r²SCAN run on a-InGaZnO4 at a low density of 5.24 g/cm³, Ga atom (bonded to 4 O; 3.85 Å from the defect) at interstitial H (charge -1; as a hydroxyl; nearest metals Ga at 2.3 Å, Zn at 2.6 Å, Ga at 2.7 Å, Ga at 3.0 Å and In at 3.6 Å) (remark: not checked against measurements; a learned potential made the glass; metals trap two of the electrons, and in HSE06 such forms are almost never as stable as charge +1; without the cell's charged background, about 0.2 eV higher per unit of positive charge; with the core hole its sign may differ) finished: ΔEB(Ga 1s, initial state) with respect to the pristine-film Ga average = 0.04 eV, initial-state Ga 1s core-level shift (CLS) from the same atom's binding energy in the pristine structure = 0.03 eV